Simulation summary

Compound & System & Functional & Remark & Electric quadrupole coupling constant C_Q of the O-17 nucleus [MHz] & η$_{Q}$ \\
\hline
a-InGaZnO$_{4}$ (low density, 5.24 g/cc) & O atom (bonded to 1 In, 1 Ga and 1 Zn; 1.95 Å from the defect) at interstitial H (charge -1; as a hydroxyl; nearest metals In at 2.4 Å, In at 2.5 Å, Zn at 2.6 Å, Zn at 2.8 Å and Ga at 3.1 Å) & DFT-r2SCAN & such values missed their lab check; a learned potential made the glass; metals trap two of the electrons, and in HSE06 such forms are almost never as stable as charge +1; includes a lasting rearrangement of the glass & 4.76 & 0.59 \\